Computed values

When the reaction MoCl5 → MoCl4* + Cl* at a full inhibitor layer of imidazole (bound by imidazole → C3H3N2* + ½ H2; 5.9 per nm²) on clean (110) facet of Mo (simulation cell cross-section 1.54 nm²) is calculated with rev-vdW-DF2//r2SCAN+rVV10 (remark: not checked against measurements; the adsorbed precursor is ionized, so this holds only at about one per cell), the activation barrier from the adsorbed state is 1.73 eV.